* wurtzite ZnO(0001) capacitor with shorted WSi2(110) electrodes, 8-cation-plane film, tetragonal WSi2 coherently strained to the film, abrupt interfaces, single domain: PBEsol on r²SCAN+rVV10 geometries (remark: not checked against measurements; the electrode is strained by up to 5.8%; carriers spilled into the film in r2SCAN+rVV10, so barriers and fields reflect a pinned band edge, not the interface) out-of-plane E-field in the film (negative if depolarizing) 5.0 MV/cm
* ferroelectric o-phase (Pca21) Hf0.5Zr0.5O2 (001) layer between two grounded Ti-terminated TiN (111) contacts, cation-ordered alloy, 8 cation planes thick, rocksalt TiN coherently strained to the film, sharp interfaces, no domain walls, P with respect to cubic fluorite, nitrogen excess of 1/2 per outermost cation at the upper interface, P away from that interface: TASK on r²SCAN+rVV10 geometries (remark: not checked against measurements; the film became distorted at an interface) out-of-plane E-field in the film (negative if depolarizing) -5.3 MV/cm
* a shorted capacitor of wurtzite ZnO (0001) between Ta-ended TaC(111) electrodes, 8 cation planes thick, rock-salt TaC strained to fit the film, single domain: LDA on r²SCAN+rVV10 geometries (remark: not checked against measurements; an interface reacted; sensitive to the k-mesh; carriers spilled into the film in r2SCAN+rVV10, so barriers and fields reflect a pinned band edge, not the interface) out-of-plane E-field in the film (negative if depolarizing) 4.2 MV/cm
* a shorted capacitor of monoclinic (P21/c) HfO2 (001) between O-ended RuO2(100) electrodes, 8 cation planes thick, clamped to the polar phase's lattice, twofold axis a along the polar phase's long axis, rutile RuO2 strained to fit the film, single domain: TASK on r²SCAN+rVV10 geometries (remark: not checked against measurements; an electrode reconstructed; an interface reacted) OOP electric field magnitude in the film 0.0 MV/cm
* shorted capacitor of wurtzite Al0.67Sc0.33N (0001) on Pt(111) and under W-ended WN(0001), 8 cation planes thick, ordered alloy with zigzag chains of the rarer cation, fcc Pt and NiAs-type WN strained to fit the film, abrupt single-domain model, polarized away from the top interface: r²SCAN+rVV10 (remark: not checked against measurements) out-of-plane E-field in the film (negative if depolarizing) 8.5 MV/cm
* ferroelectric o-phase (Pca21) ZrO2 (001) layer between two grounded Ti-terminated TiN (111) contacts, 8 cation planes thick, rock-salt TiN strained to fit the film, abrupt single-domain model, polarization counted from cubic fluorite, with 1/2 O removed and 1/2 N added for each outermost cation at its top interface, polarized toward the top interface: PBEsol on r²SCAN+rVV10 geometries (remark: not checked against measurements; a band edge is near the Fermi level in r2SCAN+rVV10, so carriers may spill into the film) out-of-plane E-field in the film (negative if depolarizing) -3.0 MV/cm
* shorted MIM capacitor with a wurtzite ZnO(0001) dielectric and W(110) electrodes, 8 cation layers, body-centred cubic W strained to fit the film, single domain: LDA on r²SCAN+rVV10 geometries (remark: not checked against measurements; an interface reacted; sensitive to the k-mesh; a band edge is near the Fermi level in r2SCAN+rVV10, so carriers may spill into the film) out-of-plane E-field in the film (negative if depolarizing) 0.8 MV/cm
* hexagonal wurtzite Al0.86Sc0.14N(0001) slab between the N-terminated (111) surfaces of two TaN electrodes shorted together, 8 cation layers thick, ordered alloy with minority cations in zigzag chains, rock-salt TaN strained to match the film, abrupt interfaces, single domain: TASK on r²SCAN+rVV10 geometries (remark: not checked against measurements; an electrode reconstructed) out-of-plane E-field in the film (negative if depolarizing) 0.0 MV/cm
* shorted MIM capacitor with a wurtzite AlN(0001) dielectric and Pt(111) electrodes, 8 cation planes thick, fcc Pt strained to fit the film, single domain, with 1/3 F added for each outermost cation at its top interface, polarized away from the top interface: RPBE on r²SCAN+rVV10 geometries (remark: not checked against measurements; an interface reacted) out-of-plane E-field in the film (negative if depolarizing) 2.5 MV/cm
* shorted FeCAP made of (001)-oriented Pca21 Hf0.5Zr0.5O2 and W(110) electrodes, 8-cation-layer monodomain film, cation-ordered, sharp interfaces, bcc W electrodes strained to the film lattice, 1/2 excess H per terminal cation at the top interface, P referenced to cubic fluorite and directed away from the top electrode: LDA on r²SCAN+rVV10 geometries (remark: not checked against measurements) out-of-plane E-field in the film (negative if depolarizing) 1.4 MV/cm
* shorted FeCAP made of (111)-oriented Pca21 Hf0.5Zr0.5O2 and Ru(0001) electrodes, 6 cation planes thick, ordered alloy, hcp Ru strained to fit the film, abrupt single-domain model, polarization counted from cubic fluorite, with Mo in place of all the outermost cations and 1 O added for each outermost cation at its top interface, polarized toward the top interface: LDA on r²SCAN+rVV10 geometries (remark: not checked against measurements; rough, as the potential in the film isn't linear; the film became distorted at an interface) out-of-plane E-field in the film (negative if depolarizing) 1.9 MV/cm
* ferroelectric o-phase (Pca21) HfO2 (001) layer between two grounded N-terminated NbN (111) contacts, d = 8 cation planes, B1-phase NbN strained to be commensurate with the film, one domain, abrupt junctions, P referred to the cubic fluorite parent phase: TASK on r²SCAN+rVV10 geometries (remark: not checked against measurements; an electrode reconstructed) out-of-plane E-field in the film (negative if depolarizing) 9.2 MV/cm
* metal–ferroelectric–metal stack (P4mm PbZr0.5Ti0.5O3 (001) film, CoAl (001) electrodes with Co termination, short-circuited), 16 cation planes thick, ending in (Zr,Ti)O2 below and PbO above, ordered alloy, CsCl-type CoAl strained to fit the film, abrupt single-domain model, polarized away from the top interface: r²SCAN+rVV10 (remark: not checked against measurements; sensitive to spin; a band edge is near the Fermi level in r2SCAN+rVV10, so carriers may spill into the film) out-of-plane E-field in the film (negative if depolarizing) -4.2 MV/cm
* ferroelectric orthorhombic (Pca2_1) ZrO2(001) sandwiched between short-circuited Ni-terminated NiSi2(001) electrodes, 8 cation layers thick, fluorite-type NiSi2 strained to match the film, abrupt interfaces, single domain, polarization relative to cubic fluorite: PBEsol in Quantum ESPRESSO on r²SCAN+rVV10 geometries (remark: not checked against measurements; the electrode is strained by up to 5.8%) out-of-plane E-field in the film (negative if depolarizing) 3.4 MV/cm
* ferroelectric o-phase (Pca21) Hf0.5Zr0.5O2 (001) layer between two grounded N-terminated MoN (0001) contacts, thickness = 8 cation planes, ordered alloy configuration, misfit strain applied to the NiAs-type MoN electrodes, abrupt interfaces and a single domain assumed, polarization w.r.t. nonpolar cubic fluorite: self-consistent HSE06 on r²SCAN+rVV10 geometries (remark: not checked against measurements; the electrode is strained by up to 8.1%; an electrode reconstructed; a hybrid is unreliable in the metal) out-of-plane E-field in the film (negative if depolarizing) 4.2 MV/cm
* polar tetragonal (P4mm) PbZr0.5Ti0.5O3(001) slab between the (001) faces of two short-circuited iridium electrodes, 16 cation planes thick, ending in (Zr,Ti)O2 below and PbO above, ordered alloy, fcc Ir strained to fit the film, abrupt single-domain model, polarized toward the top interface: PBEsol on r²SCAN+rVV10 geometries (remark: not checked against measurements) out-of-plane E-field in the film (negative if depolarizing) 0.7 MV/cm
* ferroelectric orthorhombic (Pca2_1) Hf0.5Zr0.5O2(001) sandwiched between short-circuited Si-terminated CoSi2(001) electrodes, 8 cation planes thick, ordered alloy, fluorite-type CoSi2 strained to fit the film, abrupt single-domain model, polarization counted from cubic fluorite, with 1/2 N added for each outermost cation at its top interface, polarized toward the top interface: TASK on r²SCAN+rVV10 geometries (remark: not checked against measurements; the electrode is strained by up to 5.1%) out-of-plane E-field in the film (negative if depolarizing) -2.7 MV/cm
* a shorted capacitor of polar (Pca21) Hf0.5Zr0.5O2 (111) between Ir(111) electrodes, 6 cation planes thick, ordered alloy, fcc Ir strained to fit the film, abrupt single-domain model, polarization counted from cubic fluorite, with 1/2 O added and 1/2 H added for each outermost cation at its top interface, polarized toward the top interface: LDA on r²SCAN+rVV10 geometries (remark: not checked against measurements) out-of-plane E-field in the film (negative if depolarizing) 4.2 MV/cm
* shorted FeCAP made of (001)-oriented Pca21 Hf0.5Zr0.5O2 and Nb(110) electrodes, single-domain ordered-alloy slab with 8 cation planes, bcc niobium strained to fit it, atomically abrupt interfaces, polarization measured from the cubic fluorite structure: PBEsol on r²SCAN+rVV10 geometries (remark: not checked against measurements) out-of-plane E-field in the film (negative if depolarizing) -0.1 MV/cm
* shorted FeCAP made of (001)-oriented Pca21 Hf0.5Zr0.5O2 and Mo(110) electrodes, 8 cation planes thick, ordered alloy, bcc Mo strained to fit the film, single domain, polarization counted from cubic fluorite, with Ge in place of all the outermost cations at its top interface, polarized toward the top interface: PBEsol on r²SCAN+rVV10 geometries (remark: not checked against measurements; an interface reacted) out-of-plane E-field in the film (negative if depolarizing) -2.3 MV/cm
* a shorted capacitor of wurtzite Al0.86Sc0.14N (0001) between N-ended VN(111) electrodes, 8 cation planes thick, ordered alloy with zigzag chains of the rarer cation, rock-salt VN strained to fit the film, abrupt single-domain model: PBEsol on r²SCAN+rVV10 geometries (remark: not checked against measurements; an electrode reconstructed) out-of-plane E-field in the film (negative if depolarizing) 0.8 MV/cm
* shorted FeCAP made of (001)-oriented Pca21 ZrO2 and Mo(110) electrodes, 8 cation planes thick, bcc Mo strained to fit the film, abrupt single-domain model, polarization counted from cubic fluorite, with 1/2 H added for each outermost cation at its top interface, polarized toward the top interface: TASK on r²SCAN+rVV10 geometries (remark: not checked against measurements) out-of-plane E-field in the film (negative if depolarizing) -0.7 MV/cm
* shorted FeCAP made of (111)-oriented Pca21 ZrO2 and Co(0001) electrodes, t = 6 cation layers, hcp Co strained to film, monodomain, abrupt interfaces, P = 0 for cubic fluorite: PBEsol on r²SCAN+rVV10 geometries (remark: not checked against measurements; an electrode reconstructed) out-of-plane E-field in the film (negative if depolarizing) 0.2 MV/cm
* ferroelectric o-phase (Pca21) Hf0.5Zr0.5O2 (001) layer between two grounded Zr-terminated ZrB2 (0001) contacts, thickness = 8 cation planes, ordered alloy configuration, misfit strain applied to the AlB2-type ZrB2 electrodes, abrupt interfaces and a single domain assumed, polarization w.r.t. nonpolar cubic fluorite: RPBE on r²SCAN+rVV10 geometries (remark: not checked against measurements; the film became distorted at an interface) out-of-plane E-field in the film (negative if depolarizing) -3.8 MV/cm